First-principles data

* first intermediate in the aqueous cleavage of the Ge-Cl bond of Ge(OH)3-Cl by OH⁻, 3 further explicit waters, etchant at 1 mol/L, associative path; at this point: adduct: ωB97M-V/SMD//B3LYP-D4 Ge(central)–Cl(leaving) Wiberg index 0.56, IAO charge on the central Ge atom 1.56 e, IAO atomic charge on the departing Cl atom -0.55 e